First-principles data

polar orthorhombic (Pca21) ZrO2 with Gd on 6.25% of the cation sites and compensating vacancies on 1.56% of the O sites, (001) film at -2% biaxial strain, one quasi-random Zr30Gd2O63 cell, single domain, axis 1 the long one and 3 along the polarization as counted from fluorite | r2SCAN+rVV10 | clamped-ion elastic stiffness constant c33: 447 GPa